First-principles data

crystal  symmetry  case  method  remark  calculated direct gap E_g,dir [eV]  observed
rhombohedral ordered Cd0.75Hg0.25Te  R3m  uniaxial strain ∥ [1-100]: +1.5%  GW (G0W0 from HSE06)  -  1.004  Cd0.75Hg0.25Te (alloy, F-43m): optical gap = 1.03 eV (film, electrodeposited, annealed at 300 C, optical absorption)
double perovskite TaAlSr2O6  -  pressurized to 10 GPa  DD-PBE0  -  5.812  -
rock-salt SrO  Fm-3m  at 4 GPa  HSE06@PBE  -  5.047  SrO (NaCl type, Fm-3m) at ambient pressure: smallest direct gap = 5.79 eV (single crystal, 2 K, direct gap at X point)
bixbyite In2O3  Ia-3  +2.4% biaxial strain in the (001) plane  evGW0@PBEsol  -  1.595  unstrained In2O3 (cubic, Ia-3): band gap = 2.8 eV (direct)
NiAs-type MgTe  -  (0001) in-plane biaxial strain of +0.5%  GW (G0W0 from r2SCAN)  -  3.158  unstrained MgTe (zincblende, F-43m): band gap = 3.4 eV (direct, low temperature)
rhombohedral ZnFr4P2  R-3m  -  HISS+SOC  -  1.405  -
tetragonal CdSb2  I4122  (110) in-plane biaxial strain of -1.5%  HSE  -  0.682  -
wurtzite CdSe  P63mc  -  GW (G0W0 from PBEsol)  -  1.220  band gap = 1.73 eV (wurtzite)
MgZn2SSe2  P3m1  -  MVS  -  1.517  -
Ac2O3  P-3m1  at 4 GPa  r²SCAN  -  4.317  -
monoclinic AlZnCuSe3  Cm  -  r²SCAN  -  1.050  -
Ag2ZnGeTe4  I-42m  -  HSE12s  doubtful  0.458  -